Crystal & Space group & Case & Method & Remark & Result \\
\hline
Ti$_{2}$Au$_{2}$Al$_{3}$Ga & Fmmm & - & PBEsol+DMFT & - & largest persistent d-electron local moment in the paramagnet 0.168 Bohr magnetons; maximum short-time (τ = 0) d-shell moment 1.664 Bohr magnetons; effective mass enhancement 1.155 \\
VMnFe$_{4}$ & F$\bar{4}$3m & at the lattice parameters of VMoFe$_{4}$ & PBEsol+DMFT & - & largest persistent d-electron local moment in the paramagnet 3.523 Bohr magnetons; maximum short-time (τ = 0) d-shell moment 3.695 Bohr magnetons \\
MnFe$_{5}$PtCo & Amm2 & - & PBEsol+DMFT & - & largest persistent d-electron local moment in the paramagnet 3.170 Bohr magnetons; maximum short-time (τ = 0) d-shell moment 3.424 Bohr magnetons \\
FeCo$_{2}$Ni$_{9}$ & P4/mmm & at 4 GPa & PBEsol+DMFT & - & largest persistent d-electron local moment in the paramagnet 2.449 Bohr magnetons; maximum short-time (τ = 0) d-shell moment 2.696 Bohr magnetons \\
Hf2Nb2Ge3 & R-3m & - & PBEsol+DMFT & - & largest persistent d-electron local moment in the paramagnet 0.055 Bohr magnetons; maximum short-time (τ = 0) d-shell moment 1.700 Bohr magnetons; effective mass enhancement 1.067 \\
rhombohedral LaNiO$_{3}$ & - & - & PBEsol+DMFT & - & largest persistent d-electron local moment in the paramagnet 0.541 Bohr magnetons; maximum short-time (τ = 0) d-shell moment 1.343 Bohr magnetons; effective mass enhancement 2.617 \\
SrOsFeSe$_{6}$ & P$\bar{3}$1m & - & PBEsol+DMFT & not the ground state; doubtful: the cells may differ in a second way, such as a distortion that only some of them made, so their differences needn't come from the stated change & largest persistent d-electron local moment in the paramagnet 1.316 Bohr magnetons; maximum short-time (τ = 0) d-shell moment 2.134 Bohr magnetons \\
TaTiAl$_{6}$ & Cmme & at 8 GPa & PBEsol+DMFT & - & largest persistent d-electron local moment in the paramagnet 0.143 Bohr magnetons; maximum short-time (τ = 0) d-shell moment 1.663 Bohr magnetons; effective mass enhancement 1.093 \\
MoRuIrO$_{6}$ & P3m1 & (0001)-plane biaxial strain: -2.4% & PBEsol+DMFT & - & largest persistent d-electron local moment in the paramagnet 1.783 Bohr magnetons; maximum short-time (τ = 0) d-shell moment 2.144 Bohr magnetons \\
LiCo2SbSe4 & I-42m & - & PBEsol+DMFT & - & largest persistent d-electron local moment in the paramagnet 1.233 Bohr magnetons; maximum short-time (τ = 0) d-shell moment 1.774 Bohr magnetons; effective mass enhancement 2.886 \\
Ni$_{7}$Cd & Fm$\bar{3}$m & - & PBEsol+DMFT & - & largest persistent d-electron local moment in the paramagnet 0.284 Bohr magnetons; maximum short-time (τ = 0) d-shell moment 1.032 Bohr magnetons; effective mass enhancement 2.282 \\
Mn$_{6}$S$_{4}$SeTe & Cm & uniaxial ε_[001] = +1.5%, ε$_{⊥}$ = 0 & PBEsol+DMFT & not the ground state & largest persistent d-electron local moment in the paramagnet 4.829 Bohr magnetons; maximum short-time (τ = 0) d-shell moment 4.846 Bohr magnetons \\